Simulation summary

In2GaBSb4 (Pmm2, #25) | MS-PBEl | electronic DOS in a window of about ±0.4 eV centered on the Fermi energy: 0.075 states/eV per atom
Ni2AuIn (P4/mmm, #123) | rMS-RPBEl (remark: doubtful: the average over energy may be far from the value at the Fermi level itself, and can even change the other way) | electronic DOS in a window of about ±0.4 eV centered on the Fermi energy: 0.614 states/eV per atom
HfTaFe4 (F-43m, #216), neutral V_Ta, 24-atom cell | LDA | electronic DOS in a window of about ±0.4 eV centered on the Fermi energy: 1.034 states/eV per atom | DOS spin polarization near EF: -6.99 % | maximum site-projected spin moment: 1.795 μ_B
K2MgCoH6 (P-3, #147), neutral V_K, 30-atom cell | r²SCAN | electronic DOS in a window of about ±0.4 eV centered on the Fermi energy: 0.229 states/eV per atom
KCd4As3 (R-3m, #166) | PBEsol | electronic DOS in a window of about ±0.4 eV centered on the Fermi energy: 0.088 states/eV per atom
Sc3RuGa2Zn3 (P-62m) | PBEsol | electronic DOS in a window of about ±0.4 eV centered on the Fermi energy: 0.778 states/eV per atom | GH: 34.74 GPa | Young's modulus (Voigt–Reuss–Hill average): 93.27 GPa | C11: 131.9 GPa | C12: 74.97 GPa | C13: 85.40 GPa
V12RuGe3 (Pmmm, #47), neutral Vac_V (site 3 of 5), 32-atom cell | PBEsol | electronic DOS in a window of about ±0.4 eV centered on the Fermi energy: 1.012 states/eV per atom
Au6Cu3Ga2 (P-1), neutral Au vacancy (next to 6 Au, 4 Cu and 2 Ga), 33-atom cell | r²SCAN | electronic DOS in a window of about ±0.4 eV centered on the Fermi energy: 0.283 states/eV per atom
Pd7Cu5 (C2/m) | HSE06 | electronic DOS in a window of about ±0.4 eV centered on the Fermi energy: 0.560 states/eV per atom
L12 Au3Cu, Ag_Au, 1 in 24 | r²SCAN | electronic DOS in a window of about ±0.4 eV centered on the Fermi energy: 0.279 states/eV per atom
MnCo2Ge (Fm-3m), Mo substituting for Ge, 1 in 8 | PBEsol | electronic DOS in a window of about ±0.4 eV centered on the Fermi energy: 0.461 states/eV per atom | DOS spin polarization near EF: 34.62 % | total spin magnetic moment of the cell: 41.99 μ_B | maximum site-projected spin moment: 3.146 μ_B
CePtSi (I41md) | PBEsol (remark: doubtful: the average over energy may be far from the value at the Fermi level itself, and can even change the other way) | electronic DOS in a window of about ±0.4 eV centered on the Fermi energy: 2.664 states/eV per atom
Y2NBi (P4/nmm) | PBEsol | electronic DOS in a window of about ±0.4 eV centered on the Fermi energy: 0.142 states/eV per atom
SnGe8Si (R3m, #160) | PBEsol (remark: doubtful: it relaxed to a cell whose proportions differ from the given one's by over 8%) | electronic DOS in a window of about ±0.4 eV centered on the Fermi energy: 0.071 states/eV per atom
Sr2MgAu4Ge3 (C222) | r2SCAN+D3(BJ) | electronic DOS in a window of about ±0.4 eV centered on the Fermi energy: 0.379 states/eV per atom
MgAu14Al (P4/mmm), neutral Au vacancy (site 5 of 5), 32-atom cell | HSE06 | electronic DOS in a window of about ±0.4 eV centered on the Fermi energy: 0.267 states/eV per atom